Crystal, System, Method, Remark, Result
the reaction HCOOH* + O* → HCOO* + OH* on Mo(110) precovered with 10.7 O per nm², 1.12 nm² cell, harmonic transition-state theory on r2SCAN+rVV10//rev-vdW-DF2, the same calculation in rev-vdW-DF2 missed its lab check on clean surfaces' barriers; the layer rearranges into a lower form than its reference; the layer has a lower arrangement that the search missed, log10 of the forward rate constant in site⁻¹ s⁻¹ at 200 °C and unit coverages 10.7; log10 of the forward rate constant in site⁻¹ s⁻¹ at 300 °C and unit coverages 11.1; log10 of the forward rate constant in site⁻¹ s⁻¹ at 400 °C and unit coverages 11.5
the reaction Ru(EtCp)2* → Ru(EtCp)* + (EtCp)* on Ru(0001) precovered with 1.3 (EtCp) per nm², 1.59 nm² cell, harmonic transition-state theory on optB88-vdW//rev-vdW-DF2, "the same calculation in rev-vdW-DF2 missed its lab check on clean surfaces' barriers; DFT didn't follow the whole path; may be too fast, as any rise to the separated fragments isn't counted", "decadic logarithm of the forward rate coefficient in s⁻¹ at 200 °C -2.2; decadic logarithm of the forward rate coefficient in s⁻¹ at 300 °C 0.4; decadic logarithm of the forward rate coefficient in s⁻¹ at 400 °C 2.3; log10 of the reactive sticking coefficient at 300 °C, neglecting site blocking by the layer -6.0"
*CHCHCHCCHCHC + *O → *CCHCHCCHCHC + *OH on Rh(211), -, harmonic transition-state theory on r2SCAN+rVV10//rev-vdW-DF2, the same calculation in rev-vdW-DF2 missed its lab check on barriers; the slab's lower magnetic state isn't used, "log10 of the forward rate constant in site⁻¹ s⁻¹ at 200 °C and unit coverages -1.9; log10 of the forward rate constant in site⁻¹ s⁻¹ at 300 °C and unit coverages 0.7; log10 of the forward rate constant in site⁻¹ s⁻¹ at 400 °C and unit coverages 2.5; common logarithm of the rate constant of the back reaction in s⁻¹ per site, at 300 °C and unit coverages -5.5"